First-principles data

* Zr$_3$Hf$_4$C$_3$N$_4$ (space group Cm, No. 8), point defect P$_\text{C}$ (site 2 of 3), substituted fraction x = 1/9: GGA-PBEsol substitution energy E$_{sub}$ 1.1 eV
* PdCu$_3$Co$_{12}$ (space group P$\bar{6}$m2, No. 187): r²SCAN total magnetic moment per atom 1.4 μ_B/atom
* YHBrI (space group P6$_3$mc, No. 186), freestanding sheet, 3-layer: DFT-LDA (remark: doubtful) VBM depth below vacuum 5.8 eV
* Sc$_2$I$_3$ (space group C2/m, No. 12), point defect Ti$_\text{Sc}$ (4-fold site), doped with 25% titanium: TASK net μ$_{spin}$ per cell 1 μB, largest single-site spin moment (m$_{max}$) 1.112 μB